Compound	System	Functional	Remark	Adsorbate-induced vacuum level shift relative to the adsorbate-free surface [eV]
α-cristobalite SiO2(101) with 4.9 single silanols per nm²	adsorbed product of the step O-SiH2(NEt2)* + NH3 → O-SiH2(NH2)* + HNEt2 (earlier: SiH2(NEt2)2 binds at O-H and loses NEt2 as HNEt2), coverage 0.61 per nm²	r2SCAN on r2SCAN+rVV10 geometries	the product may have lower forms	-0.37